Simulation summary

At the rev-vdW-DF2//r²SCAN+rVV10 level, the reaction Hf* + 4 Cl* + 2 Htfac(g) → Hf vacancy + HfCl2(tfac)2(g) + 2 HCl(g) (tfac = trifluoroacetylacetonate) at a top Hf atom (originally bonded to 4 O and 3 Cl) on chlorinated (1̄11)-oriented slab of monoclinic HfO₂ with 9.2 × 10¹⁴ chlorine atoms per cm² (1.31 nm² cell) (remark: r2SCAN+rVV10 missed its lab check on which materials etch; includes the strain of a crowded layer; may include a rearrangement of the surface) shows an overall reaction energy per atom removed of 0.07 eV.